LDA on r²SCAN+rVV10 geometries predicts that the TiN/o-Hf$_{0.5}$Zr$_{0.5}$O$_{2}$/TiN stack in short circuit ((001)-oriented Pca2_1 film, Ti-terminated (111) electrodes) (8 cation planes thick, ordered alloy, rock-salt TiN strained to fit the film, abrupt single-domain model, polarization counted from cubic fluorite, with Sc in place of all the outermost cations and 1/2 O removed for each outermost cation at its top interface) (remark: not checked against measurements; a band edge may be pinned at the Fermi level; electrons in the film probably pin an interface's barrier; such voltages were far off in lab checks, mostly with the wrong sign) has a built-in voltage V$_{bi}$ (top minus bottom electron barrier, D = 0) of 0.69 V. r²SCAN+rVV10 predicts that a shorted capacitor of polar (Pca21) Hf0.5Zr0.5O2 (001) between Mo(110) electrodes (8 cation planes thick, ordered alloy, bcc Mo strained to fit the film, abrupt single-domain model, polarization counted from cubic fluorite, with 1 O added for each outermost cation at its top interface) (remark: not checked against measurements; such voltages were far off in lab checks, mostly with the wrong sign) has a built-in voltage V$_{bi}$ (top minus bottom electron barrier, D = 0) of 0.22 V. LDA on r²SCAN+rVV10 geometries predicts that the Mo(110)/w-Al$_{0.67}$Sc$_{0.33}$N(0001)/Mo(110) capacitor in short circuit (8 cation planes thick, ordered alloy with zigzag chains of the rarer cation, bcc Mo strained to fit the film, single domain, with Ti in place of the metal of the electrode's first plane at its top interface) (remark: not checked against measurements; an interface reacted; such voltages were far off in lab checks, mostly with the wrong sign) has a built-in voltage V$_{bi}$ (top minus bottom electron barrier, D = 0) of -0.49 V. RPBE on r²SCAN+rVV10 geometries gives a short-circuited capacitor of tetragonal P4mm PbTiO$_{3}$ (001) between a SrO-terminated SrRuO$_{3}$(001) bottom electrode and a Pd(001) top electrode (17 cation planes thick, ending in TiO2, cubic perovskite SrRuO3 and fcc Pd strained to fit the film, abrupt single-domain model) (remark: not checked against measurements; sensitive to spin; a band edge is near the Fermi level in r2SCAN+rVV10, so carriers may spill into the film; carriers spilled into the film in r2SCAN+rVV10, so barriers and fields reflect a pinned band edge, not the interface; such voltages were far off in lab checks, mostly with the wrong sign) a built-in voltage V$_{bi}$ (top minus bottom electron barrier, D = 0) of -0.31 V. RPBE on r²SCAN+rVV10 geometries gives a shorted capacitor of wurtzite Al0.67Sc0.33N (0001) on Mo(110) and under Ru(0001) (8 cation planes thick, ordered alloy with zigzag chains of the rarer cation, bcc Mo and hcp Ru strained to fit the film, abrupt single-domain model) (remark: not checked against measurements; such voltages were far off in lab checks, mostly with the wrong sign) a built-in voltage V$_{bi}$ (top minus bottom electron barrier, D = 0) of 0.33 V. RPBE on r²SCAN+rVV10 geometries predicts that a wurtzite-type Al$_{0.67}$Sc$_{0.33}$N(0001) capacitor with Ti-terminated TiN(111) electrodes at zero bias (8 cation planes thick, ordered alloy with zigzag chains of the rarer cation, rock-salt TiN strained to fit the film, single domain, with 1/3 O added for each outermost cation at its top interface) (remark: not checked against measurements; the electrode is strained by up to 5.6%; an interface reacted; sensitive to spin; carriers spilled into the film in r2SCAN+rVV10, so barriers and fields reflect a pinned band edge, not the interface; such voltages were far off in lab checks, mostly with the wrong sign) has a built-in voltage V$_{bi}$ (top minus bottom electron barrier, D = 0) of -0.48 V. LDA on r²SCAN+rVV10 geometries gives the Pt(111)/w-Al$_{0.67}$Sc$_{0.33}$N(0001)/Pt(111) capacitor in short circuit (8 cation planes thick, ordered alloy with zigzag chains of the rarer cation, fcc Pt strained to fit the film, abrupt single-domain model, with Al in place of the metal of the electrode's first plane at its top interface) (remark: not checked against measurements; an electrode reconstructed; such voltages were far off in lab checks, mostly with the wrong sign) a built-in voltage V$_{bi}$ (top minus bottom electron barrier, D = 0) of -0.23 V. PBEsol on r²SCAN+rVV10 geometries gives a short-circuited Ru(0001)/Hf$_{0.5}$Zr$_{0.5}$O$_{2}$(111)/Ru(0001) capacitor with a polar Pca2_1 film (6 cation planes thick, ordered alloy, hcp Ru strained to fit the film, abrupt single-domain model, polarization counted from cubic fluorite, with Ge in place of all the outermost cations at its top interface) (remark: not checked against measurements; such voltages were far off in lab checks, mostly with the wrong sign) a built-in voltage V$_{bi}$ (top minus bottom electron barrier, D = 0) of 0.40 V. LDA on r²SCAN+rVV10 geometries predicts that an MFM capacitor of tetragonal (P4mm) PbTiO$_{3}$ (001) with its Ru-terminated RuAl(001) top and bottom electrodes shorted (16-cation-plane film, TiO$_{2}$-terminated at the bottom and PbO-terminated at the top, RuAl (CsCl type) strained to the film in-plane lattice, sharp interfaces, single domain) (remark: not checked against measurements; the electrode is strained by up to 8.0%; carriers spilled into the film in r2SCAN+rVV10, so barriers and fields reflect a pinned band edge, not the interface; such voltages were far off in lab checks, mostly with the wrong sign) has a built-in voltage V$_{bi}$ (top minus bottom electron barrier, D = 0) of 0.16 V. RPBE on r²SCAN+rVV10 geometries gives an MFM capacitor at 0 V (ferroelectric: Pca21 Hf$_{0.5}$Zr$_{0.5}$O$_{2}$ (111), both electrodes: Pt (111)) (6 cation planes thick, ordered alloy, fcc Pt strained to fit the film, abrupt single-domain model, polarization counted from cubic fluorite, with Si in place of all the outermost cations at its top interface) (remark: not checked against measurements; an electrode reconstructed; rough, as the potential in the film isn't linear; such voltages were far off in lab checks, mostly with the wrong sign) a built-in voltage V$_{bi}$ (top minus bottom electron barrier, D = 0) of 0.56 V. LDA on r²SCAN+rVV10 geometries gives a polar tetragonal (P4mm) PbZr$_{0.5}$Ti$_{0.5}$O$_{3}$(001) slab between the (001) faces of two short-circuited palladium electrodes (16 cation planes thick, ending in (Zr,Ti)O2 below and PbO above, ordered alloy, fcc Pd strained to fit the film, single domain) (remark: not checked against measurements; sensitive to the k-mesh; sensitive to spin; an interface reacted; such voltages were far off in lab checks, mostly with the wrong sign) a built-in voltage V$_{bi}$ (top minus bottom electron barrier, D = 0) of 0.74 V. TASK on r²SCAN+rVV10 geometries gives the W(110)/w-Al$_{0.67}$Sc$_{0.33}$N(0001)/W(110) capacitor in short circuit (8 cation planes thick, ordered alloy with zigzag chains of the rarer cation, bcc W strained to fit the film, abrupt single-domain model, with 1 N added for each outermost cation at its top interface) (remark: not checked against measurements; an electrode reconstructed; such voltages were far off in lab checks, mostly with the wrong sign) a built-in voltage V$_{bi}$ (top minus bottom electron barrier, D = 0) of 1.14 V.